Simulation summary

compound & symmetry & functional & net spin moment [Bohr magnetons per atom] \\
\hline
Fe2Co & C2/m & r2SCAN & 2.46 \\
Mo2CuGa2Al3 & P-4m2 & r2SCAN & 0.00 \\